[r2SCAN+rVV10 on r2SCAN geometries] Ga interstitial in a-Ta₃N₅, EF = E_CBM − Eg/2 (remark: not checked against measurements; a learned potential made the glass): equilibrium charge state = 3 e
[r²SCAN] an extra Ni atom in amorphous Nb2O5, Fermi level at mid-gap (remark: not checked against measurements; a learned potential made the glass): equilibrium charge state = 2 e